Simulation summary

| Crystal | Space group | Case | Theory | Remark | Result |
|---|---|---|---|---|---|
| Cs$_{2}$FBr | P4/mmm | on the lattice of Tl2FBr | PBEsol | - | mean distance to the nearest neighbour 3.105 Å; mean distance from the Cs site to its 6 nearest neighbours 3.109 Å |
| Al$_{3}$Nb$_{3}$C$_{5}$ | P6$_{3}$/mmc | on the lattice of Hf3Al3C5 | r2SCAN | - | mean distance to the nearest neighbour 2.121 Å; mean distance from the Nb site to its 6 nearest neighbours 2.343 Å |
| FeTeSe | Pmn21 | +2% biaxial strain in the (001) plane, other dimensions held | PBE | - | mean distance to the nearest neighbour 2.469 Å; shortest distance from Se to its first shell of neighbours 2.440 Å; longest distance from Se to its first shell of neighbours 2.806 Å |
| ordered In$_{0.5}$Al$_{0.5}$As$_{0.5}$Sb$_{0.5}$ | Pmm2 | on the lattice of GaAlAsSb | PBEsol | - | mean distance to the nearest neighbour 2.497 Å; mean distance from the In site to its 4 nearest neighbours 2.629 Å |
| nickel hexathiohypodiphosphate | C2/m | +3.6% shear strain between [010] and [001] | rev-vdW-DF2 | - | mean distance to the nearest neighbour 2.123 Å; shortest distance from S to its first shell of neighbours 2.048 Å; longest distance from S to its first shell of neighbours 2.053 Å |
| VMoS$_{2}$Se$_{2}$ | P$\bar{6}$m2 | on the lattice of MoReS2Se2 | PBE+D3(BJ) | - | mean distance to the nearest neighbour 2.449 Å; mean distance from the V site to its 6 nearest neighbours 2.377 Å |
| Co2HfGa2 | I4/mmm | +2% uniaxial strain along [001], other dimensions held | PBEsol | - | mean distance to the nearest neighbour 2.428 Å; shortest distance from Hf to its first shell of neighbours 2.962 Å; longest distance from Hf to its first shell of neighbours 3.117 Å |
| ZnPb$_{2}$S$_{2}$Se | P3m1 | on the lattice of Pb2SnS2Se | PBE | - | mean distance to the nearest neighbour 2.751 Å; mean distance from the Zn site to its 6 nearest neighbours 2.899 Å |
| Cd$_{2}$ScKF$_{8}$ | Cm | on the lattice of KScZn2F8 | PBE | - | mean distance to the nearest neighbour 2.099 Å; mean distance from the Cd site to its 5 nearest neighbours 2.154 Å |
| MoTiSeTe$_{3}$ | P3m1 | -4.5% uniaxial strain along [11-20], other dimensions held | rev-vdW-DF2 | - | mean distance to the nearest neighbour 2.669 Å; shortest distance from Se to its first shell of neighbours 2.550 Å; longest distance from Se to its first shell of neighbours 2.580 Å |
| Mo4Se4TeS3 | Cm | +3% uniaxial strain along [100], other dimensions held | PBE+D3(BJ) | - | mean distance to the nearest neighbour 2.491 Å; shortest distance from Se to its first shell of neighbours 2.522 Å; longest distance from Se to its first shell of neighbours 2.527 Å |
| HfSiC$_{2}$ | Pm | on the lattice of TiSiC2 | PBE | - | mean distance to the nearest neighbour 1.926 Å; mean distance from the Hf site to its 4 nearest neighbours 2.176 Å |
| AlScYN$_{3}$ | P3m1 | on the lattice of YScGaN3 | PBE | - | mean distance to the nearest neighbour 2.259 Å; mean distance from the Al site to its 6 nearest neighbours 2.200 Å |
| ordered Mg$_{0.125}$Zn$_{0.875}$S$_{0.75}$Se$_{0.25}$ | P3m1 | +3% biaxial strain in the (0001) plane, other dimensions held | r2SCAN | - | mean distance to the nearest neighbour 2.389 Å; shortest distance from Zn to its first shell of neighbours 2.354 Å; longest distance from Zn to its first shell of neighbours 2.483 Å |
| WTiV2O8 | Pm | +5.4% shear strain between [010] and [001] | PBE | - | mean distance to the nearest neighbour 1.916 Å; shortest distance from W to its first shell of neighbours 1.893 Å; longest distance from W to its first shell of neighbours 2.022 Å |
| V$_{4}$TaHfN$_{6}$ | P3m1 | -2.4% biaxial strain in the (10-10) plane, other dimensions held | r2SCAN | - | mean distance to the nearest neighbour 2.061 Å; shortest distance from V to its first shell of neighbours 2.021 Å; longest distance from V to its first shell of neighbours 2.073 Å |
| TiGeO4 | Cmmm | on the lattice of SnGeO4 | PBE | - | mean distance to the nearest neighbour 1.992 Å; mean distance from the Ti site to its 6 nearest neighbours 2.022 Å |
| MoZrP | P$\bar{6}$2m | +1.6% biaxial strain in the (0001) plane, other dimensions held | PBEsol | - | mean distance to the nearest neighbour 2.591 Å; shortest distance from Zr to its first shell of neighbours 2.729 Å; longest distance from Zr to its first shell of neighbours 3.000 Å |
| InAu$_{4}$P | F$\bar{4}$3m | on the lattice of Au4InAs | PBEsol | - | mean distance to the nearest neighbour 2.901 Å; mean distance from the P site to its 16 nearest neighbours 3.253 Å |
| ZrWSi$_{2}$ | Pmc2$_{1}$ | on the lattice of WTiSi2 | r2SCAN | - | mean distance to the nearest neighbour 2.465 Å; mean distance from the Zr site to its 7 nearest neighbours 2.591 Å |
| ordered Nb$_{0.5}$Ta$_{0.5}$ | R$\bar{3}$m | on the lattice of NbMo | PBEsol | - | mean distance to the nearest neighbour 2.709 Å; mean distance from the Ta site to its 6 nearest neighbours 2.709 Å |
| ordered Hf$_{0.5}$Zr$_{0.5}$Sn$_{0.5}$Si$_{0.5}$O$_{4}$ | Pmmm | +6.75% shear strain between [010] and [100] | PBEsol | - | mean distance to the nearest neighbour 1.959 Å; shortest distance from Zr to its first shell of neighbours 2.038 Å; longest distance from Zr to its first shell of neighbours 2.181 Å |
| B27-titanium monoboride | - | +4.5% shear strain between [001] and [010] | PBEsol | - | mean distance to the nearest neighbour 2.042 Å; shortest distance from B to its first shell of neighbours 1.780 Å; longest distance from B to its first shell of neighbours 1.832 Å |
| In$_{2}$Au | I4/mmm | on the lattice of CuIn2 | PBE | - | mean distance to the nearest neighbour 2.959 Å; mean distance from the Au site to its 12 nearest neighbours 3.034 Å |
| NiFe$_{2}$Cr | P4mm | - | PBE | doubtful | mean distance to the nearest neighbour 2.438 Å |
| ordered Ga$_{0.6}$Al$_{0.4}$As$_{0.6}$Sb$_{0.4}$ | I$\bar{4}$m2 | +1.5% uniaxial strain along [110], other dimensions held | PBE | - | mean distance to the nearest neighbour 2.560 Å; shortest distance from As to its first shell of neighbours 2.533 Å; longest distance from As to its first shell of neighbours 2.538 Å |
| ordered In$_{0.25}$Ga$_{0.75}$Te | P3m1 | on the lattice of InGa3Se4 | PBE+D3(BJ) | - | mean distance to the nearest neighbour 2.534 Å; mean distance from the Te site to its 3 nearest neighbours 2.627 Å |
| ordered Hf$_{0.25}$Ti$_{0.75}$Si | Pm | +1% biaxial strain in the (001) plane, other dimensions held | PBEsol | - | mean distance to the nearest neighbour 2.511 Å; shortest distance from Ti to its first shell of neighbours 2.561 Å; longest distance from Ti to its first shell of neighbours 2.823 Å |
| bismuth tellurium iodide | - | two-dimensional structure, +1.5% biaxial strain in its plane | PBE | - | mean distance to the nearest neighbour 3.156 Å; height between the outermost atoms 3.709 Å; shortest distance from I to its first shell of neighbours 3.296 Å; longest distance from I to its first shell of neighbours 3.296 Å |
| Ac$_{3}$Ge | P6$_{3}$/mmc | on the lattice of Ac3Si | r2SCAN | - | mean distance to the nearest neighbour 3.410 Å; mean distance from the Ge site to its 12 nearest neighbours 3.606 Å |
| B2 GaNi | - | on the lattice of NiAl | PBEsol | - | mean distance to the nearest neighbour 2.479 Å; mean distance from the Ga site to its 8 nearest neighbours 2.479 Å |
| ZrSSe | P6$_{3}$mc | on the lattice of MoSSe | PBE+D3(BJ) | - | mean distance to the nearest neighbour 2.530 Å; mean distance from the Zr site to its 6 nearest neighbours 2.563 Å |